Calculated properties

When bismuth arsenide (BiAs) [R3m] is calculated with the RPA on the rivals' mixture (on r2SCAN's orbitals), the RPA energy relative to competing phases is -19 meV/atom. We ran the RPA on the rivals' mixture (on r2SCAN's orbitals) on lanthanum nickel arsenide (La3Ni4As4) [Immm] and found that its RPA energy relative to competing phases is 7 meV/atom. When magnesium cadmium oxide (Mg2CdO3) [P-3m1] is calculated with the RPA on the rivals' mixture (on r2SCAN's orbitals), the RPA energy relative to competing phases is 60 meV/atom. We ran the RPA on the rivals' mixture (on r2SCAN's orbitals) on ordered Mg0.5Zn0.5S [P-4m2] and found that its RPA energy relative to competing phases is 36 meV/atom. When Ga2SiTe [I-42d] is calculated with the RPA on the rivals' mixture (on r2SCAN's orbitals), the RPA energy relative to competing phases is 22 meV/atom.